wurtzstannite Cu2ZnGeS4 | r2SCAN (remark: no self-trapped carrier was found) | hole self-trapping energy 0.00 eV
WPd3 (Pmmm) | r2SCAN | formation enthalpy -0.02 eV per atom